tetragonal BaIrAgIn$_{2}$ intermetallic (space group P4/mmm) was studied in r2SCAN, where its barium 5d density of states at the Fermi energy per eV per barium atom equals 0.68, its iridium 5d density of states at the Fermi energy per eV per iridium atom equals 0.35, its silver 4d density of states at the Fermi energy per eV per silver atom equals 0.016, its indium 5s density of states at the Fermi energy per eV per indium atom equals 0.026 and its indium 5p density of states at the Fermi energy per eV per indium atom equals 0.25.
Within r2SCAN, rhombohedral CaY$_{2}$Pt$_{9}$ intermetallic (space group R$\bar{3}$m) is found to have a DOS at the Fermi level (SOC included) of 0.71 per eV per atom and a cohesive energy per atom with spin-orbit coupling (SOC) of 5.63 eV/atom.
Within r2SCAN, hexagonal V$_{2}$SiC (space group P6$_{3}$/mmc) is found to have a mean imaginary part of the interband dielectric function from 800 to 2500 nm of 33.
Within r2SCAN+rVV10, triclinic CH$_{7}$N$_{7}$O$_{4}$ (space group P$\bar{1}$) is found to have an electron DOS effective mass of 7.7 m_0, an effective density of states at the conduction band edge at 300 K of 5.4e+20 cm^-3, a ΔE to next CB of 0.27 eV, an effective hole mass of 18 m_0, a hole DOS mass m$_{dh}$ of 14 m_0 and an effective DOS N$_{v}$ (T = 300 K) of 1.4e+21 cm^-3.